Calculated properties

Q: What does r2SCAN+rVV10 with HSE06 band edges give for the SiC(111)B (F-43m)/MoS2(0001) (R3m) interface?
A: The hole barrier from the film into the substrate is -0.251 eV and the electron barrier from the substrate into the film is 0.562 eV.

Task: estimate the r2SCAN+rVV10 result for Co(0001) (P6_3/mmc) on top of KLaO2(0001) (R-3m).
Answer: shortest distance across the interface 3.18 Å and interface dipole Δ 3.23 eV

Q: What does r2SCAN+rVV10 give for Ti2AlN(0001) (P6_3/mmc) on top of ScAs(100) (Fm-3m)?
A: The ideal work of separation is 2.95 J m⁻², the shortest distance across the interface is 2.52 Å and the contact potential V_c is 0.540 eV.

Task: estimate the r2SCAN+rVV10 result for Pm-3m AuZn(110) on Fm-3m SrS(100) (remark: this method failed a lab check: work of separation).
Answer: ideal work of separation 0.691 J m⁻²

Q: What does DFT-r2SCAN give for the (101) surface of MnNi3Ge2 (P21/m)?
A: The workfunction is 4.5 eV.

Task: estimate the r2SCAN+rVV10 with HSE06 band edges result for MoS2(0001) (R3m) covered by Sc3InN(111) (Pm-3m) (remark: this method failed a lab check: a barrier's change between two metals on one substrate).
Answer: electron barrier height 0.558 eV and hole barrier height 0.853 eV

Q: What does r2SCAN+rVV10 give for NaHoS2(10-14) (R-3m) on top of La2O3(110) (Ia-3)?
A: The ideal work of separation is 1.13 J m⁻², the shortest distance across the interface is 2.14 Å and the interface dipole Δ is 2.15 eV.

Task: estimate the r2SCAN+rVV10 result for RbBr(110) (Fm-3m) on top of LaYO3(100) (Pnma).
Answer: ideal work of separation 0.489 J m⁻², shortest distance across the interface 2.84 Å and interface dipole Δ -1.22 eV

Task: estimate the r2SCAN+rVV10 result for Tl(0001)/Na2O(111).
Answer: interfacial distance 2.71 Å

Task: estimate the r2SCAN+rVV10 with HSE06 band edges result for Cu2CdGeTe4(110) (I-42m) covered by Cr2AlC(0001) (P6_3/mmc) (remark: this method failed a lab check: a barrier's change between two metals on one substrate).
Answer: electron barrier height 0.101 eV and hole barrier height 0.424 eV

Q: What does r2SCAN+rVV10 with HSE06 band edges give for the AgYTe2(001) (P-42_1m)/Ho2O3(100) (Ia-3) interface (remark: 4f levels left out)?
A: The hole barrier from the film into the substrate is 3.80 eV and the electron barrier from the substrate into the film is -0.299 eV.

Q: What does r2SCAN+rVV10 give for Sn(100)/TiO2-terminated BaTiO3(001) (remark: this method failed a lab check: a work of adhesion's change between two substrates)?
A: The ideal work of separation is 0.700 J m⁻², the W_adh (upper limit 2 × metal surface energy) is 0.703 J m⁻² and the wetting angle θ is 79.4 degrees.

Task: estimate the HSE06 with r2SCAN's spin-orbit shift result for the 2D heterostructure YOBr/In2Se3-oct.
Answer: calculated bandgap of the bottom layer 1.50 eV and calculated bandgap of the top layer 5.89 eV

Q: What does r2SCAN+rVV10 give for Co2Si(001) (Pnma) on top of Ca3PN(100) (Pm-3m), lattice match 3 (remark: this method failed a lab check: work of separation)?
A: The ideal work of separation is 1.99 J m⁻².

Task: estimate the r2SCAN+rVV10 result for YOF(0001) (R-3m) on top of CaCO3(0001) (R-3c).
Answer: ideal work of separation 0.673 J m⁻², shortest distance across the interface 2.18 Å and interface dipole Δ -0.147 eV

Task: estimate the HSE06 with r2SCAN's spin-orbit shift result for the 2D heterostructure InOCl/SnSe2.
Answer: calculated bandgap of the bottom layer 1.45 eV and calculated bandgap of the top layer 4.25 eV

Q: What does r2SCAN+rVV10 give for MoP2(021) (Cmc2_1) on top of Cr3Si(100) (Pm-3n)?
A: The ideal work of separation is 3.42 J m⁻², the shortest distance across the interface is 2.11 Å and the contact potential V_c is 0.692 eV.

Q: What does r2SCAN+rVV10 give for R-3c AlF3(01-12) on P21/c TaON(100)?
A: The ideal work of separation is 1.74 J m⁻², the shortest distance across the interface is 1.92 Å and the interface dipole Δ is 2.10 eV.

Task: estimate the DFT-r2SCAN result for TaHfN3 (#62).
Answer: energy released on reaction with solid Cu 0.00 eV per Cu atom and first-step copper uptake by weight of starting material 0.0 %

Q: What does r2SCAN+rVV10 give for La4Ti3O12(10-14) (R-3) on top of GaAs(100) (F-43m)?
A: The ideal work of separation is 1.32 J m⁻², the shortest distance across the interface is 1.85 Å and the interface dipole Δ is -2.13 eV.

Task: estimate the HSE06 + SOC result for the junction between GaAs and MgS on a (110) Ge substrate (remark: this method failed a lab check: barrier for electrons).
Answer: electron barrier from the first layer into the second layer 0.539 eV

Q: What does r2SCAN+rVV10 with HSE06 band edges give for the InN(10-10) (P6_3mc)/AlInN2(100) (Pmc2_1) [wurtzite (11-20)] interface?
A: The hole barrier from the film into the substrate is 0.817 eV and the electron barrier from the substrate into the film is -1.01 eV.

Q: What does r2SCAN+rVV10 with HSE06 band edges give for P63/mmc Nd(0001) on R-3 BaSnF6(11-20) (remark: this method failed a lab check: a barrier's change between two metals on one substrate; 4f levels left out)?
A: The electron barrier height is 0.693 eV and the hole barrier height is 7.06 eV.

Task: estimate the r2SCAN+rVV10 with HSE06 band edges result for the Bi2Se3O10(100) (C2/c)/InP(111)B (F-43m) interface.
Answer: hole barrier from the film into the substrate -2.73 eV and electron barrier from the substrate into the film 0.583 eV

Task: estimate the r2SCAN+rVV10 result for SrS(100) (Fm-3m) on top of FeGa3(001) (P4_2/mnm).
Answer: ideal work of separation 0.851 J m⁻², shortest distance across the interface 2.42 Å and interface dipole Δ -1.57 eV

Q: What does r2SCAN+rVV10 give for I4/mmm In(110) on P42/mnm Bi2MgO6(110) (remark: this method failed a lab check: work of separation)?
A: The ideal work of separation is 4.06 J m⁻².

Q: What does r2SCAN+rVV10 give for P4/nmm WO3(001) on P4/nmm SnO(001)?
A: The ideal work of separation is 0.554 J m⁻², the shortest distance across the interface is 2.98 Å and the interface dipole Δ is 2.24 eV.

Q: What does r2SCAN+rVV10 with HSE06 band edges give for Pt(001) on TiO2(110) (brookite structure)?
A: The electron barrier height is 0.889 eV.
In experiments on Pt on TiO2 (rutile), the Schottky barrier for electrons is 0.5 eV (n-type, in air).

Task: estimate the r2SCAN+rVV10 with HSE06 band edges result for Pd(001)/baddeleyite-type ZrO2(111).
Answer: electron barrier height 1.95 eV

Task: estimate the DFT-r2SCAN result for Li on InAlAs2(001).
Answer: interfacial energy -2.60 J m⁻²

Q: What does r2SCAN+rVV10 with HSE06 band edges give for the ZnPtF6(01-12) (R-3)/Al2O3(0001) (R-3c) interface?
A: The hole barrier from the film into the substrate is -1.20 eV and the electron barrier from the substrate into the film is -5.13 eV.

Q: What does r2SCAN+rVV10 give for Al2Ti3O (#213)?
A: The work of adhesion to Ag(001) (r2SCAN+rVV10) is 2.59 J m⁻².